Relaxed structures from a DFT study of an O dangling bond (backed by one Si) near the interface of amorphous SiO2 on monolayer MoS2

They can include metastable forms and reference structures, such as a clean host or a free molecule. Learned potentials proposed many of the starting structures, and made any amorphous part.

A reaction's end (H10Mo16O86S32Si41), relaxed in r2SCAN+rVV10:
185
Lattice="12.6898 0 0 0 10.9897 0 0 0 22.2049" pbc="T T T"
S 2.4 2.722 1.597
S 5.573 2.715 1.601
S 8.744 2.71 1.599
S 11.916 2.716 1.592
S 0.822 5.474 1.6
S 3.984 5.465 1.61
S 7.156 5.457 1.6
S 10.331 5.465 1.596
S 2.417 8.203 1.634
S 5.567 8.208 1.61
S 8.745 8.22 1.604
S 11.916 8.202 1.613
S 0.817 10.949 1.606
S 3.981 10.954 1.605
S 7.151 10.957 1.605
S 10.315 10.96 1.613
Mo 11.919 4.554 3.145
Mo 0.816 1.802 3.15
Mo 3.985 1.802 3.154
Mo 7.158 1.8 3.16
Mo 10.33 1.801 3.16
Mo 2.4 4.547 3.163
Mo 5.571 4.544 3.161
Mo 8.748 4.542 3.153
Mo 0.818 7.295 3.17
Mo 3.989 7.287 3.177
Mo 7.166 7.291 3.153
Mo 10.325 7.293 3.159
Mo 2.403 10.041 3.173
Mo 5.568 10.046 3.164
Mo 8.735 10.039 3.164
Mo 11.911 10.041 3.159
S 2.398 2.712 4.714
S 5.57 2.713 4.717
S 8.748 2.715 4.718
S 11.925 2.73 4.687
S 0.807 5.46 4.721
S 3.987 5.451 4.726
S 7.164 5.458 4.712
S 10.328 5.458 4.703
S 2.401 8.211 4.735
S 5.588 8.203 4.707
S 8.739 8.204 4.718
S 11.911 8.21 4.72
S 0.806 10.965 4.717
S 3.983 10.973 4.717
S 7.152 10.963 4.722
S 10.318 10.951 4.704
H 4.862 8.685 6.932
O 11.111 1.361 7.164
H 11.821 6.731 7.208
O 4.61 9.471 7.427
H 10.803 0.536 7.554
O 10.985 3.976 7.658
H 10.26 8.369 7.691
O 11.037 6.664 7.765
O 9.73 9.183 7.751
O 0.634 2.739 7.901
Si 11.693 2.576 8.047
O 7.215 9.868 7.991
Si 5.678 10.094 8.463
O 5.287 0.662 8.634
Si 10.85 5.28 8.618
Si 8.442 9.097 8.724
O 3.108 2.155 8.826
O 8.041 7.572 9.081
Si 1.559 2.352 9.188
O 9.355 5.316 9.221
O 5.522 3.14 9.381
O 6.635 5.423 9.438
Si 4.575 1.842 9.457
O 11.406 2.283 9.636
O 12.018 5.164 9.729
O 0.933 0.941 9.762
Si 8.053 6.123 9.765
O 5.602 9.371 9.907
O 8.75 9.826 10.131
Si 5.549 4.516 10.219
O 4.062 5.135 10.198
O 1.337 3.496 10.337
O 1.67 6.095 10.417
O 11.208 10.772 10.402
Si 12.151 1.096 10.455
O 3.754 7.656 10.631
Si 0.605 4.903 10.678
O 4.435 1.545 11.044
Si 3.171 6.214 10.994
Si 9.712 10.71 11.042
O 9.125 1.241 11.12
Si 4.561 8.96 11.054
O 3.475 10.139 11.278
O 8.124 6.08 11.385
O 5.878 4.369 11.806
O 12.445 1.501 11.998
O 10.574 5.991 11.971
Si 3.768 0.52 12.094
O 9.159 3.672 12.165
O 0.202 5.015 12.263
Si 9.159 5.296 12.34
O 6.992 2.149 12.383
Si 8.615 2.156 12.357
O 5.438 8.737 12.405
O 0.752 10.103 12.471
O 2.387 1.169 12.617
O 3.174 5.993 12.612
O 9.752 10.108 12.553
O 12.54 7.63 12.716
Si 0.864 0.692 12.857
Si 11.9 6.153 12.88
Si 6.062 3.316 13.008
O 4.792 0.114 13.289
Si 0.711 8.794 13.417
Si 5.785 9.843 13.546
O 7.314 10.335 13.504
O 4.659 2.794 13.637
O 2.236 8.256 13.632
O 9.067 1.352 13.713
Si 8.862 10.718 13.78
O 8.883 5.605 13.892
Si 2.804 6.774 13.982
O 6.86 3.952 14.278
O 0.498 0.897 14.407
O 11.42 6.018 14.429
O 1.611 6.047 14.835
O 0.084 9.293 14.842
O 4.15 6.878 14.893
Si 9.913 6.06 15.046
O 5.527 9.165 14.98
Si 4.044 2.872 15.14
O 2.776 3.839 15.101
O 9.355 10.108 15.174
O 9.324 7.494 15.503
Si 0.296 10.746 15.537
O 3.568 1.423 15.668
Si 4.813 8.003 15.846
Si 6.731 3.729 15.879
Si 1.799 4.833 15.899
O 5.15 3.495 16.162
O 9.918 5.025 16.287
Si 9.26 8.916 16.256
O 11.756 0.237 16.422
O 7.539 2.395 16.35
O 0.49 3.98 16.382
O 1.641 10.719 16.428
O 7.348 4.962 16.739
O 3.652 8.704 16.733
Si 2.679 0.874 16.902
O 5.928 7.432 16.895
O 7.885 9.149 17.111
O 10.561 8.92 17.202
O 2.477 5.415 17.258
O 9.588 1.186 17.447
Si 8.817 4.947 17.475
O 1.875 2.086 17.603
Si 11.132 0.885 17.752
Si 8.327 2.13 17.753
Si 0.596 3.085 17.758
O 3.66 0.143 17.954
Si 6.673 8.44 17.951
O 11.956 2.241 18.104
Si 3.856 9.53 18.117
O 8.899 3.557 18.296
O 9.123 6.185 18.441
O 5.45 9.384 18.514
H 6.773 0.787 18.691
Si 11.14 9.144 18.694
Si 2.112 5.269 18.848
O 12.678 8.636 18.775
O 7.351 1.528 18.889
O 11.186 10.763 18.94
O 0.962 4.11 18.958
O 2.707 8.997 19.121
O 7.384 7.845 19.275
O 1.531 6.642 19.424
H 3.95 4.148 19.466
Si 8.871 7.261 19.626
Si 1.345 8.226 19.59
O 3.435 4.921 19.708
O 10.084 8.354 19.653
O 8.872 6.594 21.09
O 1.129 8.507 21.164
H 11.602 10.417 21.256
H 8.104 6.099 21.39
H 1.125 9.414 21.48
H 11.641 9.732 21.543

A reaction's end (H10Mo16O86S32Si41), relaxed in r2SCAN+rVV10:
185
Lattice="12.6898 0 0 0 10.9897 0 0 0 22.2049" pbc="T T T"
S 2.532 2.691 1.501
S 5.706 2.688 1.504
S 8.878 2.682 1.501
S 12.053 2.686 1.496
S 0.954 5.439 1.504
S 4.118 5.435 1.513
S 7.286 5.428 1.513
S 10.464 5.432 1.501
S 2.548 8.175 1.524
S 5.702 8.179 1.513
S 8.875 8.191 1.512
S 12.046 8.176 1.525
S 0.948 10.927 1.51
S 4.115 10.926 1.502
S 7.288 10.928 1.506
S 10.463 10.924 1.502
Mo 0.95 1.772 3.059
Mo 4.119 1.773 3.055
Mo 7.293 1.77 3.061
Mo 10.465 1.769 3.057
Mo 2.534 4.517 3.067
Mo 5.702 4.514 3.068
Mo 8.882 4.511 3.058
Mo 12.052 4.522 3.052
Mo 0.955 7.263 3.07
Mo 4.121 7.26 3.077
Mo 7.298 7.265 3.063
Mo 10.455 7.26 3.063
Mo 2.534 10.013 3.067
Mo 5.703 10.018 3.064
Mo 8.875 10.011 3.064
Mo 12.05 10.017 3.066
S 2.534 2.683 4.619
S 5.704 2.681 4.62
S 8.883 2.682 4.619
S 12.053 2.696 4.598
S 0.943 5.43 4.623
S 4.119 5.425 4.629
S 7.297 5.428 4.619
S 10.463 5.428 4.611
S 2.534 8.184 4.632
S 5.714 8.18 4.616
S 8.875 8.179 4.624
S 12.046 8.178 4.621
S 0.945 10.935 4.625
S 4.116 10.943 4.612
S 7.289 10.932 4.622
S 10.457 10.925 4.608
H 4.879 8.754 6.858
O 11.059 1.404 7.132
H 11.749 6.733 7.201
O 4.597 9.521 7.368
H 10.755 0.567 7.499
O 10.935 3.995 7.672
H 10.199 8.385 7.713
O 10.975 6.677 7.773
O 9.669 9.199 7.771
O 0.583 2.753 7.92
O 7.168 9.907 8.026
Si 11.641 2.591 8.052
Si 5.62 10.117 8.465
Si 10.789 5.297 8.633
O 5.219 0.677 8.678
Si 8.385 9.116 8.751
O 3.053 2.18 8.864
O 7.974 7.59 9.095
Si 1.5 2.366 9.214
O 9.293 5.336 9.235
O 5.469 3.153 9.439
Si 4.515 1.86 9.505
O 6.572 5.438 9.479
O 11.345 2.277 9.636
O 0.878 0.95 9.781
O 11.953 5.181 9.751
Si 7.992 6.144 9.786
O 5.502 9.35 9.882
O 8.698 9.83 10.166
Si 5.495 4.532 10.275
O 4.006 5.146 10.259
O 1.263 3.504 10.364
O 1.61 6.1 10.443
O 11.151 10.778 10.431
Si 12.095 1.103 10.472
Si 0.537 4.915 10.702
O 3.674 7.667 10.69
Si 3.101 6.22 11.044
O 9.068 1.254 11.146
O 4.367 1.566 11.091
Si 4.495 8.974 11.069
Si 9.656 10.723 11.073
O 3.417 10.159 11.306
O 8.071 6.109 11.405
O 5.832 4.39 11.864
O 12.387 1.512 12.015
O 10.515 6.012 11.993
Si 3.702 0.533 12.136
O 9.093 3.694 12.183
O 0.137 5.029 12.287
O 6.931 2.161 12.411
Si 8.556 2.175 12.38
Si 9.099 5.319 12.36
O 5.404 8.771 12.402
O 0.694 10.115 12.514
O 9.699 10.128 12.587
O 2.321 1.179 12.663
O 3.088 5.996 12.66
O 12.486 7.647 12.75
Si 0.794 0.706 12.893
Si 11.84 6.172 12.904
Si 6.013 3.325 13.059
O 4.728 0.124 13.329
Si 0.65 8.809 13.464
O 7.259 10.367 13.53
Si 5.736 9.859 13.564
O 9.015 1.378 13.738
O 4.606 2.822 13.696
O 2.172 8.265 13.689
Si 8.807 10.744 13.81
O 8.82 5.633 13.911
Si 2.737 6.779 14.034
O 6.834 3.927 14.331
O 0.413 0.915 14.44
O 11.36 6.04 14.45
O 1.553 6.055 14.901
O 4.094 6.881 14.928
O 0.018 9.315 14.886
O 5.491 9.153 14.987
Si 9.853 6.084 15.065
Si 4.01 2.883 15.21
O 2.772 3.888 15.225
O 9.294 10.137 15.207
O 9.269 7.517 15.53
Si 0.228 10.77 15.581
O 3.507 1.434 15.711
Si 6.72 3.701 15.933
Si 4.769 8.009 15.868
Si 1.755 4.867 15.992
O 5.146 3.447 16.231
O 9.871 5.037 16.296
Si 9.193 8.94 16.284
O 7.56 2.387 16.411
O 11.697 0.257 16.483
O 0.457 3.991 16.466
O 1.575 10.749 16.469
O 3.613 8.729 16.746
O 7.313 4.95 16.789
O 5.878 7.437 16.924
Si 2.628 0.885 16.953
O 7.817 9.168 17.134
O 10.484 8.95 17.242
O 2.391 5.491 17.354
Si 8.792 4.958 17.5
O 9.558 1.158 17.61
O 1.853 2.107 17.669
Si 8.316 2.148 17.838
Si 0.566 3.092 17.84
Si 11.118 0.871 17.853
O 3.607 0.139 17.996
Si 6.62 8.444 17.983
Si 3.806 9.526 18.148
O 11.935 2.235 18.188
O 8.907 3.582 18.341
O 9.1 6.216 18.439
O 5.394 9.374 18.558
O 12.619 8.531 18.742
Si 11.109 9.122 18.718
H 6.725 0.863 18.794
Si 2.06 5.294 18.948
O 7.296 1.614 18.971
O 0.922 4.12 19.042
O 11.225 10.725 19.019
O 2.66 8.961 19.135
O 7.352 7.853 19.3
H 3.905 4.151 19.498
O 1.493 6.646 19.595
Si 8.838 7.264 19.645
Si 1.283 8.246 19.62
O 10.059 8.35 19.703
O 3.401 4.92 19.77
H 1.609 1.286 20.406
H 1.356 0.622 20.632
O 8.839 6.558 21.089
O 1.054 8.825 21.11
H 8.075 6.05 21.377
H 0.3 8.509 21.624

A reaction's end (H10Mo16O86S32Si41), relaxed in r2SCAN+rVV10:
185
Lattice="12.6898 0 0 0 10.9897 0 0 0 22.2049" pbc="T T T"
S 0.837 0.004 1.515
S 4.007 0.005 1.508
S 7.181 0.004 1.508
S 8.774 2.747 1.507
S 2.423 2.759 1.507
S 5.601 2.753 1.508
S 11.944 2.752 1.504
S 0.843 5.506 1.512
S 4.011 5.497 1.514
S 7.184 5.492 1.514
S 10.361 5.498 1.511
S 2.434 8.245 1.545
S 5.599 8.245 1.513
S 11.935 8.241 1.522
S 8.775 8.253 1.513
S 10.357 10.987 1.507
Mo 0.842 1.838 3.065
Mo 4.012 1.84 3.06
Mo 7.187 1.835 3.065
Mo 10.359 1.832 3.064
Mo 2.426 4.585 3.072
Mo 5.597 4.58 3.069
Mo 8.776 4.576 3.065
Mo 11.945 4.586 3.062
Mo 0.835 7.329 3.079
Mo 4.019 7.323 3.076
Mo 7.193 7.329 3.062
Mo 10.352 7.328 3.072
Mo 2.425 10.088 3.077
Mo 5.595 10.083 3.067
Mo 8.766 10.075 3.066
Mo 11.941 10.076 3.071
S 0.835 0.012 4.632
S 4.011 0.021 4.62
S 7.181 0.007 4.625
S 5.599 2.748 4.623
S 8.776 2.746 4.625
S 2.427 2.75 4.624
S 11.946 2.76 4.605
S 0.835 5.496 4.632
S 4.014 5.493 4.632
S 7.19 5.495 4.621
S 10.355 5.492 4.621
S 2.428 8.25 4.632
S 5.61 8.242 4.613
S 8.766 8.244 4.627
S 11.936 8.245 4.635
S 10.346 10.986 4.611
H 4.858 8.778 6.841
O 11.136 1.368 7.126
H 11.813 6.711 7.241
O 4.613 9.56 7.347
H 10.784 0.553 7.499
O 10.974 3.968 7.67
H 10.237 8.365 7.708
O 11.024 6.649 7.789
O 9.703 9.176 7.76
O 0.632 2.738 7.922
Si 11.69 2.567 8.048
O 7.196 9.871 8.01
Si 5.653 10.099 8.457
Si 10.828 5.264 8.639
O 5.282 0.66 8.709
Si 8.419 9.092 8.741
O 3.098 2.148 8.867
O 8.022 7.566 9.096
Si 1.545 2.337 9.214
O 9.329 5.306 9.235
O 5.506 3.143 9.441
Si 4.561 1.844 9.516
O 6.611 5.423 9.484
O 11.386 2.248 9.628
O 0.918 0.919 9.77
O 11.988 5.135 9.759
Si 8.034 6.121 9.789
O 5.523 9.292 9.851
O 8.725 9.82 10.15
Si 5.534 4.519 10.281
O 4.047 5.137 10.261
O 1.306 3.468 10.371
O 1.639 6.064 10.445
O 11.186 10.749 10.416
Si 12.135 1.07 10.462
Si 0.573 4.875 10.71
O 3.678 7.654 10.707
Si 3.128 6.197 11.05
O 9.11 1.236 11.139
O 4.407 1.564 11.105
Si 4.526 8.952 11.057
Si 9.691 10.702 11.06
O 3.467 10.154 11.288
O 8.115 6.087 11.408
O 5.869 4.371 11.868
O 12.426 1.474 12.006
O 10.558 5.988 11.996
Si 3.744 0.518 12.137
O 9.137 3.671 12.182
O 0.174 4.99 12.294
O 6.974 2.141 12.406
Si 8.598 2.152 12.375
Si 9.142 5.295 12.364
O 5.447 8.755 12.381
O 0.74 10.08 12.511
O 9.734 10.102 12.572
O 2.358 1.152 12.665
O 3.114 5.961 12.664
O 12.535 7.611 12.75
Si 0.833 0.673 12.888
Si 11.883 6.14 12.908
Si 6.054 3.301 13.059
O 4.766 0.097 13.329
Si 0.694 8.777 13.464
O 7.299 10.345 13.52
Si 5.778 9.833 13.552
O 9.058 1.352 13.73
O 4.648 2.792 13.697
O 2.215 8.235 13.696
Si 8.849 10.718 13.799
O 8.864 5.605 13.915
Si 2.775 6.747 14.039
O 6.874 3.902 14.333
O 0.443 0.883 14.433
O 11.402 6.011 14.455
O 1.594 6.028 14.916
O 4.14 6.843 14.92
O 0.053 9.283 14.881
O 5.538 9.115 14.969
Si 9.895 6.056 15.07
Si 4.051 2.857 15.209
O 2.809 3.857 15.217
O 9.34 10.107 15.193
O 9.312 7.491 15.532
Si 0.264 10.738 15.576
O 3.546 1.408 15.713
Si 6.758 3.675 15.935
Si 4.815 7.976 15.855
Si 1.799 4.832 15.999
O 5.184 3.424 16.23
O 9.913 5.011 16.302
Si 9.234 8.918 16.278
O 7.592 2.356 16.409
O 11.74 0.229 16.484
O 0.501 3.956 16.469
O 1.617 10.715 16.454
O 3.658 8.702 16.725
O 7.356 4.921 16.791
Si 2.663 0.852 16.948
O 5.922 7.408 16.914
O 7.851 9.15 17.116
O 10.516 8.933 17.244
O 2.444 5.441 17.363
Si 8.833 4.925 17.506
O 9.594 1.124 17.596
O 1.883 2.061 17.681
Si 8.352 2.113 17.834
Si 0.601 3.057 17.843
Si 11.152 0.84 17.851
O 3.639 0.103 17.993
Si 6.663 8.42 17.969
Si 3.847 9.489 18.132
O 11.966 2.206 18.188
O 8.947 3.544 18.339
O 9.14 6.174 18.456
O 5.435 9.346 18.544
O 12.662 8.517 18.705
Si 11.147 9.097 18.721
H 6.745 0.842 18.782
O 7.338 1.573 18.97
O 0.959 4.082 19.047
Si 2.101 5.252 18.956
O 11.259 10.701 19.022
O 2.711 8.913 19.123
O 7.396 7.832 19.285
O 1.542 6.619 19.573
Si 8.876 7.24 19.646
Si 1.308 8.215 19.59
H 3.799 3.996 19.707
O 10.099 8.319 19.699
O 3.423 4.875 19.803
H 4.047 1.788 20.077
H 4.37 2.102 20.672
O 8.849 6.552 21.1
O 0.924 8.774 21.053
H 8.071 6.055 21.371
H 1.593 8.714 21.747

A reaction's end (H10Mo16O86S32Si41), relaxed in r2SCAN+rVV10:
185
Lattice="12.6898 0 0 0 10.9897 0 0 0 22.2049" pbc="T T T"
S 2.425 2.748 1.519
S 5.602 2.742 1.519
S 8.775 2.736 1.517
S 11.947 2.741 1.514
S 0.845 5.496 1.523
S 4.012 5.487 1.526
S 7.185 5.482 1.524
S 10.363 5.489 1.521
S 5.6 8.236 1.525
S 8.776 8.244 1.525
S 11.937 8.231 1.534
S 0.838 10.982 1.529
S 4.008 10.985 1.521
S 7.182 10.983 1.52
S 10.359 10.977 1.519
S 2.436 8.235 1.556
Mo 0.843 1.827 3.076
Mo 4.014 1.83 3.072
Mo 7.188 1.825 3.076
Mo 10.36 1.822 3.074
Mo 2.428 4.574 3.083
Mo 5.599 4.57 3.08
Mo 8.778 4.566 3.075
Mo 11.947 4.576 3.072
Mo 0.837 7.319 3.09
Mo 4.02 7.312 3.087
Mo 7.195 7.318 3.073
Mo 10.354 7.318 3.083
Mo 2.427 10.078 3.09
Mo 5.597 10.073 3.079
Mo 8.768 10.065 3.078
Mo 11.943 10.066 3.085
S 0.836 0.002 4.645
S 4.013 0.011 4.633
S 2.429 2.74 4.636
S 5.601 2.739 4.635
S 8.778 2.736 4.635
S 11.948 2.751 4.615
S 0.836 5.485 4.643
S 4.016 5.482 4.643
S 7.192 5.484 4.631
S 10.357 5.482 4.631
S 2.43 8.238 4.644
S 5.612 8.231 4.625
S 8.767 8.233 4.638
S 11.938 8.234 4.646
S 7.183 10.987 4.637
S 10.347 10.977 4.623
H 4.868 8.767 6.852
O 11.117 1.375 7.135
H 11.803 6.719 7.229
O 4.609 9.54 7.365
H 10.779 0.555 7.51
O 10.967 3.976 7.671
H 10.232 8.37 7.707
O 11.016 6.658 7.782
O 9.699 9.182 7.76
O 0.623 2.743 7.919
O 7.194 9.881 8.011
Si 11.681 2.575 8.051
Si 5.65 10.106 8.46
Si 10.823 5.275 8.636
O 5.27 0.668 8.691
Si 8.416 9.1 8.741
O 3.091 2.16 8.861
O 8.014 7.574 9.096
Si 1.538 2.348 9.211
O 9.326 5.316 9.235
O 5.503 3.145 9.437
Si 4.554 1.849 9.507
O 6.607 5.428 9.48
O 11.382 2.261 9.633
O 0.914 0.931 9.773
O 11.985 5.151 9.754
Si 8.029 6.129 9.787
O 5.532 9.323 9.869
O 8.726 9.826 10.15
Si 5.529 4.523 10.274
O 4.041 5.139 10.251
O 1.303 3.482 10.366
O 1.638 6.079 10.44
O 11.184 10.761 10.419
Si 12.131 1.083 10.466
Si 0.571 4.89 10.704
O 3.692 7.658 10.688
Si 3.13 6.207 11.038
O 9.105 1.243 11.139
O 4.4 1.561 11.094
Si 4.525 8.96 11.06
Si 9.688 10.71 11.061
O 3.455 10.152 11.294
O 8.108 6.093 11.406
O 5.862 4.378 11.862
O 12.422 1.489 12.009
O 10.553 5.994 11.994
Si 3.738 0.521 12.133
O 9.132 3.678 12.183
O 0.172 5.005 12.289
O 6.968 2.149 12.405
Si 8.593 2.159 12.375
Si 9.137 5.303 12.362
O 5.436 8.755 12.39
O 0.731 10.093 12.51
O 9.731 10.11 12.573
O 2.355 1.161 12.663
O 3.12 5.978 12.653
O 12.525 7.624 12.748
Si 0.829 0.685 12.889
Si 11.878 6.15 12.905
Si 6.048 3.31 13.055
O 4.763 0.105 13.324
Si 0.687 8.789 13.461
O 7.294 10.348 13.52
Si 5.771 9.84 13.554
O 9.05 1.359 13.731
O 4.644 2.8 13.693
O 2.209 8.246 13.688
Si 8.843 10.725 13.799
O 8.859 5.615 13.913
Si 2.772 6.759 14.028
O 6.867 3.916 14.328
O 0.442 0.893 14.435
O 11.398 6.019 14.452
O 1.588 6.032 14.894
O 4.131 6.857 14.919
O 0.05 9.293 14.881
O 5.529 9.13 14.975
Si 9.891 6.065 15.068
Si 4.046 2.862 15.206
O 2.8 3.857 15.21
O 9.333 10.116 15.195
O 9.309 7.499 15.532
Si 0.263 10.747 15.576
O 3.552 1.412 15.712
Si 6.752 3.688 15.929
Si 4.805 7.988 15.857
Si 1.789 4.84 15.981
O 5.177 3.439 16.226
O 9.907 5.019 16.3
Si 9.23 8.925 16.279
O 7.588 2.37 16.401
O 11.739 0.235 16.485
O 0.489 3.971 16.458
O 1.617 10.723 16.453
O 3.649 8.711 16.731
O 7.349 4.933 16.788
Si 2.663 0.861 16.946
O 5.912 7.416 16.914
O 7.847 9.155 17.119
O 10.513 8.942 17.244
O 2.435 5.459 17.34
Si 8.827 4.936 17.504
O 9.591 1.137 17.59
O 1.881 2.08 17.658
Si 11.149 0.853 17.849
Si 8.347 2.123 17.827
Si 0.598 3.071 17.832
O 3.632 0.114 17.997
Si 6.656 8.427 17.97
Si 3.84 9.5 18.137
O 11.963 2.22 18.182
O 8.936 3.555 18.337
O 9.134 6.185 18.453
O 5.43 9.356 18.545
O 12.656 8.532 18.714
Si 11.14 9.109 18.722
H 6.761 0.827 18.775
Si 2.1 5.27 18.934
O 7.329 1.581 18.957
O 0.963 4.097 19.033
O 11.249 10.714 19.022
O 2.706 8.92 19.128
O 7.387 7.836 19.286
H 3.953 4.14 19.485
O 1.532 6.625 19.571
Si 8.87 7.248 19.645
Si 1.303 8.222 19.595
O 10.09 8.331 19.699
O 3.44 4.902 19.762
H 1.584 1.134 20.344
H 1.119 0.585 20.536
O 8.847 6.559 21.099
O 0.922 8.773 21.062
H 8.07 6.066 21.377
H 1.592 8.71 21.755

A reaction's end (H10Mo16O86S32Si41), relaxed in r2SCAN+rVV10:
185
Lattice="12.6898 0 0 0 10.9897 0 0 0 22.2049" pbc="T T T"
S 2.482 2.701 1.514
S 5.656 2.698 1.517
S 8.827 2.693 1.514
S 12.001 2.697 1.508
S 0.904 5.449 1.516
S 4.067 5.445 1.526
S 7.235 5.438 1.526
S 10.411 5.442 1.518
S 2.5 8.184 1.538
S 5.651 8.189 1.526
S 8.825 8.2 1.523
S 11.996 8.186 1.534
S 0.899 10.938 1.518
S 4.065 10.936 1.516
S 7.237 10.938 1.518
S 10.412 10.935 1.513
Mo 0.899 1.782 3.069
Mo 4.068 1.782 3.068
Mo 7.242 1.78 3.074
Mo 10.414 1.779 3.068
Mo 2.483 4.527 3.08
Mo 5.652 4.524 3.081
Mo 8.83 4.521 3.073
Mo 12.001 4.532 3.064
Mo 0.905 7.273 3.082
Mo 4.07 7.269 3.091
Mo 7.247 7.274 3.075
Mo 10.404 7.271 3.075
Mo 2.483 10.024 3.079
Mo 5.652 10.027 3.077
Mo 8.824 10.021 3.075
Mo 12 10.027 3.074
S 2.482 2.692 4.631
S 5.654 2.691 4.633
S 8.833 2.691 4.632
S 12.003 2.707 4.608
S 0.891 5.441 4.636
S 4.068 5.435 4.643
S 7.245 5.439 4.632
S 10.412 5.439 4.625
S 2.483 8.194 4.645
S 5.665 8.189 4.628
S 8.825 8.189 4.636
S 11.996 8.19 4.631
S 0.893 10.945 4.635
S 7.239 10.942 4.634
S 10.406 10.934 4.617
S 4.065 10.952 4.626
H 4.876 8.734 6.872
O 11.079 1.38 7.134
H 11.764 6.714 7.198
O 4.605 9.507 7.378
H 10.765 0.549 7.505
O 10.95 3.976 7.669
H 10.215 8.37 7.707
O 10.992 6.659 7.771
O 9.686 9.184 7.767
O 0.599 2.736 7.917
Si 11.657 2.573 8.05
O 7.182 9.888 8.021
Si 5.636 10.102 8.467
Si 10.805 5.278 8.63
O 5.24 0.663 8.675
Si 8.402 9.1 8.747
O 3.07 2.163 8.857
O 7.994 7.573 9.092
Si 1.517 2.349 9.209
O 9.31 5.317 9.233
O 5.485 3.14 9.432
Si 4.532 1.845 9.499
O 6.59 5.423 9.473
O 11.361 2.26 9.633
O 11.97 5.162 9.747
O 0.895 0.934 9.778
Si 8.01 6.127 9.783
O 5.524 9.34 9.888
O 8.714 9.815 10.161
Si 5.512 4.518 10.268
O 4.024 5.133 10.25
O 1.282 3.488 10.359
O 1.626 6.085 10.437
O 11.17 10.76 10.429
Si 12.111 1.086 10.469
Si 0.554 4.898 10.697
O 3.691 7.654 10.681
Si 3.118 6.207 11.035
O 9.089 1.238 11.141
O 4.381 1.552 11.085
Si 4.511 8.96 11.068
Si 9.673 10.705 11.069
O 3.432 10.144 11.303
O 8.087 6.092 11.402
O 5.849 4.375 11.856
O 12.403 1.496 12.011
O 10.532 5.994 11.989
Si 3.718 0.519 12.131
O 9.112 3.677 12.18
O 0.155 5.013 12.283
O 6.95 2.144 12.398
Si 8.574 2.158 12.374
Si 9.116 5.302 12.358
O 5.413 8.752 12.405
O 0.711 10.099 12.509
O 9.71 10.11 12.583
O 2.337 1.165 12.66
O 3.106 5.983 12.651
O 12.501 7.631 12.743
Si 0.811 0.691 12.889
Si 11.857 6.155 12.899
Si 6.032 3.307 13.048
O 4.745 0.11 13.323
Si 0.665 8.793 13.457
O 7.271 10.344 13.535
Si 5.746 9.842 13.565
O 9.027 1.36 13.733
O 4.626 2.8 13.684
O 2.186 8.248 13.685
Si 8.82 10.726 13.807
O 8.838 5.616 13.909
Si 2.752 6.762 14.025
O 6.853 3.907 14.322
O 0.427 0.898 14.435
O 11.377 6.025 14.446
O 1.568 6.032 14.888
O 4.107 6.863 14.922
O 0.03 9.297 14.878
O 5.488 9.144 14.991
Si 9.87 6.07 15.062
Si 4.028 2.862 15.195
O 2.783 3.858 15.196
O 9.312 10.123 15.205
O 9.285 7.504 15.524
Si 0.245 10.751 15.575
O 3.528 1.413 15.7
Si 6.736 3.684 15.925
Si 4.776 7.99 15.868
Si 1.774 4.839 15.972
O 5.159 3.433 16.218
O 9.888 5.028 16.297
Si 9.208 8.925 16.28
O 7.573 2.37 16.405
O 11.719 0.24 16.483
O 0.477 3.967 16.455
O 1.598 10.724 16.454
O 7.329 4.933 16.78
O 3.618 8.695 16.754
Si 2.647 0.862 16.94
O 5.892 7.419 16.917
O 7.829 9.152 17.127
O 10.497 8.934 17.24
O 2.43 5.454 17.327
Si 8.806 4.944 17.498
O 9.578 1.145 17.602
O 1.868 2.077 17.662
Si 8.333 2.131 17.832
Si 0.589 3.071 17.831
Si 11.137 0.855 17.85
O 3.626 0.118 17.984
Si 6.632 8.429 17.976
Si 3.815 9.506 18.148
O 11.956 2.218 18.188
O 8.921 3.566 18.335
O 9.106 6.199 18.442
O 5.405 9.355 18.553
O 12.63 8.508 18.743
Si 11.121 9.104 18.718
H 6.742 0.844 18.784
Si 2.103 5.27 18.921
O 7.316 1.593 18.965
O 0.959 4.102 19.026
O 11.241 10.708 19.016
O 2.666 8.964 19.144
O 7.361 7.841 19.295
H 3.935 4.117 19.492
O 1.537 6.627 19.554
Si 8.845 7.252 19.643
Si 1.297 8.221 19.615
O 3.442 4.9 19.747
O 10.065 8.337 19.701
H 11.879 5.545 20.409
H 11.29 5.701 20.839
O 8.83 6.554 21.093
O 1.056 8.759 21.117
H 8.048 6.077 21.387
H 0.289 8.44 21.608
